formula & space group & case & method & remark & Q$_{int}$ (equilibrium, W-rich, from the most stable site) [eV] & Q$_{int}$ (equilibrium, Si-rich, from the most stable site) [eV] \\
\hline
WSi$_2$ & I4/mmm & Pt impurity, chemical potentials bounded by the elemental phases or spontaneous vacancy formation, competing compounds not considered & optB86b-vdW on r2SCAN geometries & not checked against measurements; may not be converged with the cell's size; this route is in doubt & 6.07 & 6.44 \\